First-principles data

non-crystalline In–Ga–Zn oxide with [In]:[Ga]:[Zn] = 2:1:2, In atom (bonded to 5 O and 1 H; to 6 O without the defect; 1.97 Å from the defect) at an O vacancy holding one H (charge +1; as H on metal; the missing O was bonded to 2 In and 1 Zn; nearest metals In at 2.0 Å, Zn at 2.1 Å, In at 2.1 Å, Zn at 2.9 Å and Ga at 3.6 Å) by DFT-r2SCAN (remark: such values missed their lab check, which had only other elements; a learned potential made the glass) => quadrupole coupling C_Q of ¹¹⁵In -40 MHz, field-gradient asymmetry η 0.53
amorphous ternary oxide containing indium and zinc in a mole ratio of 2 to 1, In atom (bonded to 5 O at 2.05 to 2.22 Å), defect-free, quenched sample 8 by DFT-r2SCAN (remark: such values missed their lab check, which had only other elements; a learned potential made the glass) => quadrupole coupling C_Q of ¹¹⁵In 255 MHz, field-gradient asymmetry η 0.52
amorphous ternary oxide containing indium and gallium in a mole ratio of 1 to 5, In atom (bonded to 6 O at 2.07 to 2.36 Å), defect-free, quenched sample 3 by DFT-r2SCAN (remark: such values missed their lab check, which had only other elements; a learned potential made the glass; the sign means little, as η is near 1) => quadrupole coupling C_Q of ¹¹⁵In -176 MHz, field-gradient asymmetry η 0.93
amorphous In-Ga oxide (In:Ga = 3:1), In atom (bonded to 6 O at 2.07 to 2.49 Å), defect-free, quenched sample 8 by DFT-r2SCAN (remark: such values missed their lab check, which had only other elements; a learned potential made the glass; the sign means little, as η is near 1) => quadrupole coupling C_Q of ¹¹⁵In -225 MHz, field-gradient asymmetry η 0.91
non-crystalline In–Ga–Zn oxide with [In]:[Ga]:[Zn] = 4:1:1, In atom (bonded to 5 O; to 6 O without the defect; 2.60 Å from the defect) at interstitial H (charge +1; as a hydroxyl; nearest metals Ga at 2.6 Å, In at 2.6 Å, In at 2.8 Å, In at 3.0 Å and In at 3.3 Å) by LAK on r²SCAN geometries (remark: such values missed their lab check, which had only other elements; a learned potential made the glass; the structure isn't a minimum in HSE06; includes a lasting rearrangement of the glass) => quadrupole coupling C_Q of ¹¹⁵In -125 MHz
amorphous ternary oxide containing indium and gallium in a mole ratio of 1 to 2, In atom (bonded to 7 O; to 6 O without the defect; 2.65 Å from the defect) at interstitial H (charge +1; as a hydroxyl; nearest metals Ga at 2.3 Å, In at 2.7 Å, Ga at 3.1 Å, In at 3.3 Å and Ga at 3.3 Å) by DFT-r2SCAN (remark: such values missed their lab check, which had only other elements; a learned potential made the glass) => quadrupole coupling C_Q of ¹¹⁵In 239 MHz, field-gradient asymmetry η 0.73
amorphous ternary oxide containing indium and gallium in a mole ratio of 1 to 1, In atom (bonded to 5 O at 2.11 to 2.18 Å), defect-free, quenched sample 5 by DFT-r2SCAN (remark: such values missed their lab check, which had only other elements; a learned potential made the glass) => quadrupole coupling C_Q of ¹¹⁵In 205 MHz, field-gradient asymmetry η 0.29
non-crystalline In–Ga–Zn oxide with [In]:[Ga]:[Zn] = 2:1:1, In atom (bonded to 6 O; 3.20 Å from the defect) at interstitial H (charge +1; as a hydroxyl; nearest metals In at 2.5 Å, In at 2.5 Å, Ga at 2.5 Å, Ga at 2.5 Å and In at 2.9 Å) by DFT-r2SCAN (remark: such values missed their lab check, which had only other elements; a learned potential made the glass; the sign means little, as η is near 1) => quadrupole coupling C_Q of ¹¹⁵In 197 MHz, field-gradient asymmetry η 0.97